At the DFT-PBEsol level, CaTiPt2Al (I-4m2) shows a volume of 18.9 Å³/atom.
According to MACE-MPA-0 (machine-learned potential), AgPtMn (#107) has a volume of 16.4 Å³/atom.
At the PET-OMAD-S (machine-learned potential) level, Al4Ga3ZnLa2 (#115) shows a volume of 19.6 Å³/atom.
According to BLYP, ordered Hf0.5Zr1.5P (#107) has a volume of 19.2 Å³/atom.
According to DFT-PBEsol, ordered Mg0.5Hg0.5Te (#156) has a volume of 34.0 Å³/atom.
At the MACE-MPA-0+D3(BJ) (machine-learned potential) level, ordered Ga0.5Al0.5BAs2 (#38) shows a volume of 17.9 Å³/atom.
According to N12, SnHf2Sb3 (#115) (biaxial ε∥ = +1.5%, (100) plane) has a volume of 22.9 Å³/atom.
According to DFT-PBEsol, TaK3O8 (#121) has a volume of 15.0 Å³/atom.